r²SCAN+rVV10 gives HNMe2 adsorbed on amorphous SiO2 with 4.1 OH per nm² (coverage 0.69 per nm², intact) (remark: one small patch, and a learned potential made the glass; the surface is metastable, as it has a lower form; at best metastable, as a reacted form is lower in r2SCAN+rVV10) a min. d(H···N), H-bond with surface O-H as the donor of 1.50 Å and a largest change in C-N bond length on adsorption of 0.018 Å.